Computed values

MgYLa2O (P4/mmm) | DFT (PBEsol) | bulk modulus 64 GPa
SrZrO2Se (P4mm, #99) | DFT (PBEsol) | bulk modulus 92 GPa
SrGdO4 (Cm, #8) | hybrid DFT (HSE06) | bulk modulus 74 GPa
Mo2VRh (P4/mmm) | PET-OMat-S (machine-learned potential) | bulk modulus 234 GPa